DFT results

Within DFT (r2SCAN), an O atom (bonded to 2 In and 1 Zn; 3.57 Å from the defect) at an O vacancy holding two H (charge +2; as one H on metal and a hydroxyl; the missing O was bonded to 1 In and 2 Ga; nearest metals Ga at 1.7 Å, In at 2.2 Å, Ga at 2.5 Å, Zn at 3.0 Å and Ga at 3.5 Å) in low-density a-InGaZnO4 model with ρ = 5.53 g·cm⁻³ (remark: not checked against measurements; a learned potential made the glass; without the cell's charged background, about 0.2 eV higher per unit of positive charge; with the core hole its sign may differ) is found to have an initial-state O 1s core-level shift (CLS) from the mean O binding energy in the defect-free film of -0.17 eV and an O 1s binding energy shift in the initial-state approximation, relative to the same atom without the defect of -0.01 eV.